DFT results

formula; space group; case; functional; surface energy [J/m²]
TaCo2Al(110) slab; #123; 7.9 Å thin film; PET-OMat-S (machine-learned potential); 2.22